{"formula": "MgNi2O3", "sg": "C2/m", "xc": "r²SCAN", "hole mass (harmonic mean over directions) [m_e]": 1.174, "largest spin moment on one atom [μB]": 1.692}